monoclinic As4SeS3Br4 (space group Cm) / rVV10 (remark: doubtful: the cell and its end members may not have kept one structure) / energy of mixing from AsSeBr and AsSBr in the P21/m structure: 1.061 meV/atom